Calculated properties

Task: estimate the PBEsol on HSE06 geometries result for a Ga_As center in zinc blende AsGa (F-43m, #216) (charge -1, spin 1/2, about C3v symmetry, nucleus: As with 4 Ga at 2.45 to 2.46 Å, 8.09 Å from the atom with the most spin, mean of 3 alike) (remark: the isotropic part lacks core polarization; in a test radical the isotropic part was over 25% off the all-electron value).
Answer: ⁷⁵As isotropic hfcc 11.5 MHz and b(⁷⁵As) (anisotropic hf term, A∥ = a + 2b) 6.14 MHz